PBE predicts that a sheet of ScSbSeTe2 (remark: doubtful) has an ionisation energy of 5.74 eV.
HSEsol predicts that a sheet of CPH6F (remark: doubtful) has an ionisation energy of 7.59 eV.
HSE06@PBE predicts that a sheet of In4TeSeS2 (+2% uniaxial strain in its plane, at right angles to a shortest lattice vector) (remark: doubtful) has an ionisation energy of 6.28 eV.
HSE06 predicts that a sheet of ScGe2SbS5 (+1.5% biaxial strain in its plane) (remark: doubtful) has an ionisation energy of 6.74 eV.
HSE06 gives an atomically thin sheet of CrFeBr6 (remark: not the ground state; doubtful) an ionisation energy of 7.43 eV.
WC predicts that an atomically thin sheet of Ga2SeS (remark: doubtful) has an ionisation energy of 6.16 eV.
MS2 predicts that a sheet of WMoO6 (remark: doubtful) has an ionisation energy of 8.12 eV.
LDA gives an atomically thin sheet of Ba3SO6 an ionisation energy of 4.70 eV.
HSE06@PBE predicts that an atomically thin sheet of SnGeSeTe (uniaxial Δa/a0 = +3% at fixed transverse dimensions, with a the shortest lattice vector) (remark: doubtful) has an ionisation energy of 5.10 eV.
HSE06@PBE gives an atomically thin sheet of WS2 (uniaxially strained in-plane by +1%, normal to a shortest lattice vector) an ionisation energy of 5.89 eV.
HSE06+D4 gives an atomically thin sheet of BiInS3 (remark: doubtful) an ionisation energy of 6.65 eV.
HSE06@PBE predicts that a sheet of SbAsN2 has an ionisation energy of 5.45 eV.
HSE06 predicts that an atomically thin sheet of BiSbI6 has an ionisation energy of 6.65 eV.
HSE06@PBE gives an atomically thin sheet of MgI2 (ΔL/L0 = +1.6% along the in-plane direction orthogonal to a shortest lattice vector, other dimensions clamped) an ionisation energy of 6.97 eV.
PBEsol gives a sheet of WSSe (-1.6% biaxial strain in its plane) (remark: doubtful) an ionisation energy of 5.73 eV.
RPBE predicts that an atomically thin sheet of Hf3S5Se (under an in-plane biaxial strain of +1.5%) has an ionisation energy of 6.36 eV.
PBE predicts that an atomically thin sheet of BiSb3Te6 (remark: doubtful: the k-points may have missed a band edge, or a crossing of bands) has an ionisation energy of 5.01 eV.
LDA gives a sheet of GeSb2Se4 (remark: doubtful) an ionisation energy of 5.62 eV.
PBE0@PBE gives a sheet of WMoTe4 an ionisation energy of 5.27 eV.
PBE gives an atomically thin sheet of SnPt3S2Se6 (+1.6% uniaxial strain along the shortest lattice vector) an ionisation energy of 5.56 eV.
PBE gives an atomically thin sheet of Ge5SiP6 (under an in-plane biaxial strain of +2.4%) an ionisation energy of 5.86 eV.
PBE gives an atomically thin sheet of MoO2 an ionisation energy of 6.68 eV.
LDA predicts that a sheet of SnO2 has an ionisation energy of 8.98 eV.
LDA gives an atomically thin sheet of Sn2S3Se (remark: doubtful: the cells may differ in a second way, such as a distortion that only some of them made, so their differences needn't come from the stated change) an ionisation energy of 6.67 eV.
PBE+D3(BJ) predicts that an atomically thin sheet of Bi2S3 has an ionisation energy of 6.39 eV.
PBEsol gives an atomically thin sheet of Mo4S6TeSe (under an in-plane biaxial strain of -1.5%) (remark: doubtful) an ionisation energy of 5.97 eV.
r2SCAN gives a sheet of MoSSe (+0.5% biaxial strain in its plane) (remark: doubtful) an ionisation energy of 6.14 eV.
HSE06@PBE predicts that an atomically thin sheet of Ga4Te2SeS (under an in-plane biaxial strain of -2.4%) (remark: doubtful) has an ionisation energy of 5.49 eV.
PBEsol predicts that an atomically thin sheet of InGaS2 (uniaxially strained in-plane by +1.5%, normal to a shortest lattice vector) (remark: doubtful) has an ionisation energy of 6.14 eV.
r2SCAN gives an atomically thin sheet of TiPtS2Se2 (remark: doubtful) an ionisation energy of 5.58 eV.
r2SCAN gives an atomically thin sheet of MoSeTe (under an in-plane biaxial strain of -1.2%) (remark: doubtful) an ionisation energy of 5.69 eV.
LDA predicts that an atomically thin sheet of ZnBi2Te4 (under an in-plane biaxial strain of +1.2%) has an ionisation energy of 5.18 eV.